DFT results

- Sc2TeS2 (Immm): perturbation theory (r2SCAN) AMSET input high-frequency relative permittivity 8.8
- Sr₄PdO₆ (R3̄c, No. 167): perturbation theory (r2SCAN) AMSET input high-frequency relative permittivity 4.6
- Cu2ZnSiTe2Se2 (C2), temperature: 600, bands: hse06, carriers: electrons, doping: 19: perturbation theory (r2SCAN) AMSET input high-frequency relative permittivity 9.7
- Cu₄HfSe₄ (I4̄2m, No. 121): perturbation theory (r2SCAN) AMSET input high-frequency relative permittivity 8.2
- Ta₂S₉ (P1̄, No. 2): perturbation theory (r2SCAN) AMSET input high-frequency relative permittivity 6.6
- Cs2Te (Pnma): perturbation theory (r2SCAN) AMSET input high-frequency relative permittivity 3.8
- Ga₂SiTe (I4̄2d, No. 122): perturbation theory (r2SCAN) AMSET input high-frequency relative permittivity 12.2
- palmierite-type Ba₃V₂O₈: perturbation theory (r2SCAN) AMSET input high-frequency relative permittivity 3.7
- Li₂ZnGeTe₄ (I4̄, No. 82): perturbation theory (r2SCAN) AMSET input high-frequency relative permittivity 7.0
- Ag₂MgGeTe₄ (I4̄2m, No. 121): perturbation theory (r2SCAN) AMSET input high-frequency relative permittivity 10.3
- MgCd₂S₃ (Cmc2₁, No. 36): perturbation theory (r2SCAN) AMSET input high-frequency relative permittivity 4.7
- Y₃Au₃Sb₄ (I4̄3d, No. 220): perturbation theory (r2SCAN) AMSET input high-frequency relative permittivity 22.6